{"formula": "C2H6Zn", "sg": "P21/c", "case": "keeping the C2H6Cd lattice", "xc": "rVV10", "remark": "doubtful", "mh* (harmonic average over directions) [m_0]": 2.762}
{"formula": "ZrNbGa", "sg": "I4/mmm", "case": "+3% uniaxial strain along [110], other dimensions held", "xc": "mBEEF", "electronic DOS in a window of about ±0.2 eV centered on the Fermi energy [states/eV per atom]": 0.867}
{"formula": "CsLiHgTe2", "sg": "I-4m2", "xc": "DFT-PBEsol", "remark": "without LO-TO splitting", "maximum zone-center phonon frequency (no LO-TO splitting) [cm-1]": 274}
{"formula": "Sr3NiN2O", "sg": "P4/mmm", "case": "-0.75% equibiaxial strain in (001)", "xc": "DFT-PBEsol", "volume per atom [Å³/atom]": 17.3}
{"formula": "Pd2Si3", "sg": "P63/mmc", "xc": "hybrid DFT (HSE06)", "volume per atom [Å³/atom]": 15.6}
{"formula": "Zr2TiGa3", "sg": "P4/mmm", "xc": "hybrid DFT (HSE06)", "volume per atom [Å³/atom]": 17.8}
{"formula": "Zr3Bi2Sn", "sg": "Cmcm", "xc": "DFT (r2SCAN)", "Debye temperature ΘD from the average sound velocity [K]": 243.4}
{"formula": "GaNBr", "sg": "C2/m", "xc": "rVV10", "mh* (harmonic average over directions) [m_0]": 0.576}